{"compound": "YAu2Ga2", "space_group": "P4/nmm", "system": "(100) surface, 4.3 Å film", "method": "PBEsol", "remark": "doubtful: the cells may differ in a second way, such as a distortion that only some of them made, so their differences needn't come from the stated change", "surface energy γ [J m-2]": 1.1}
{"compound": "(11-20) Ca2SF2 surface", "space_group": "P-3m1, #164", "system": "film thickness 9.7 Å", "method": "SG4", "remark": "doubtful: it includes the strain energy of another functional's geometry", "surface energy γ [J m-2]": 0.7}
{"compound": "(100) Tc2P3 surface", "space_group": "C2/m, #12", "system": "film thickness 20.4 Å", "method": "HSE06", "remark": "doubtful: it includes the strain energy of another functional's geometry", "surface energy γ [J m-2]": 1.5}
{"compound": "(11-20) NaRhS2 surface", "space_group": "P-3m1, #164", "system": "film thickness 3.6 Å", "method": "r2SCAN", "surface energy γ [J m-2]": 0.9}
{"compound": "Ta4Mo3", "space_group": "R3m", "system": "(11-20) surface, 9.1 Å film", "method": "SevenNet-0 (machine-learned potential)", "surface energy γ [J m-2]": 2.4}
{"compound": "(11-20) ordered Cd0.5Hg0.5Te surface", "space_group": "P3m1, #156", "system": "film thickness 6.9 Å", "method": "HSE06", "surface energy γ [J m-2]": 0.2}
{"compound": "(11-20) Pb4SnSSe4 surface", "space_group": "R3m, #160", "system": "film thickness 6.4 Å", "method": "HSE06", "surface energy γ [J m-2]": 0.4}
{"compound": "(11-20) PdAuBi6 surface", "space_group": "R-3, #148", "system": "film thickness 7.0 Å", "method": "r2SCAN+SOC", "remark": "doubtful: the cells may differ in a second way, such as a distortion that only some of them made, so their differences needn't come from the stated change", "surface energy γ [J m-2]": 0.4}